{"compound": "ekanite (Ca2ThSi8O20)", "system": "self-localized electron", "method": "r2SCAN", "remark": "no self-trapped carrier was found", "trapping energy E_trap [eV]": 0.00}